Computed values

As measured, BiSBr (SbSI type, Pnma) has a band gap of 1.88 eV. When BiSBr (bismuth sulfobromide) [C2/m] is calculated with HSE06, the theoretical band gap is 2.1 eV.
We ran r2SCAN+rVV10 on Ac2IIr2 [P63/mmc] and found that its theoretical band gap is 0.0 eV.
When CaMgP4Sn2 [I-4] is calculated with HSE06, the theoretical band gap is 1.9 eV.
We ran r2SCAN on GePt3Y [P4mm] and found that its theoretical band gap is 0.0 eV.
We ran HSE06 on KGaCl4 (potassium tetrachlorogallate) [Pnna] and found that its theoretical band gap is 5.9 eV.
When Br2CLu2 [R-3m] is calculated with HSE06+D3, the theoretical band gap is 1.6 eV.
When CdZr [P4/nmm] is calculated with r2SCAN, the theoretical band gap is 0.0 eV.
When CdCN2 (cadmium cyanamide) [R-3m] is calculated with HSE06, the theoretical band gap is 3.6 eV.
We ran an optimally tuned hybrid with spin-orbit coupling on In2Na3O6Y [C2/m] and found that its theoretical band gap is 4.9 eV.
When Li2MgMnO4 [C2/m] is calculated with r2SCAN+U, the theoretical band gap is 2.2 eV.
We ran r2SCAN on Na2ZrCl6 (sodium hexachlorozirconate) [P21/c] and found that its theoretical band gap is 4.0 eV.
We ran r2SCAN+rVV10 on CsSrGaH6 [F-43m] and found that its theoretical band gap is 2.1 eV.
Measurements on NaTaO3 (perovskite, Pnma) find a band gap of 4.0 eV (powder, solid-state synthesis at 850 °C). We ran DD-r2SCANH with spin-orbit coupling on NaTaO3 (sodium tantalate) [R3c] and found that its theoretical band gap is 5.1 eV.
We ran HSE06 on AgC4N3 [P-1] and found that its theoretical band gap is 3.9 eV.
We ran HSE06 on CdSe3Si [I-42d] and found that its theoretical band gap is 2.7 eV.
When Nb2TiZr [Fm-3m] is calculated with r2SCAN, the theoretical band gap is 0.0 eV.